DFT results

crystal & system & method & remark & result \\
\hline
a-SiO2 (4.1 OH/nm²) & reaction O-H* + O-InEt2* → (O)2InEt* + C2H6 (later ligand exchange; following O-H* + InEt3 → O-InEt2* + C2H6; the grafted In is bonded to one O and one OH of the surface), 1.45 nm² cell & HSE06-D3(BJ)//r2SCAN+rVV10 with a ωB97M-V cluster correction & r2SCAN+rVV10 missed its lab check on barriers; one patch of a glass that a learned potential made & activation energy 1.41 eV; reverse activation barrier Ea,r with respect to the adsorbed products 1.63 eV \\
interstitial O near the interface of Al2O3 on 4H-SiC(0001) & 0.4 Å into the amorphous Al2O3 from interface 2, the C face, (000-1), of 4H-SiC against Al2O3, bonded to 3 Si at charge +2, bonded to 2 Al + 1 C at charge -2, Fermi level at the VBM of 4H-SiC, against O2 molecules & HISS & one site in one model; includes a wider rearrangement of the stack; the defect moves or rebonds away from this site; its depth differs with its charge; not checked against measurements & E_f (q = +2) -5.51 eV; E_f (q = +1) -3.27 eV \\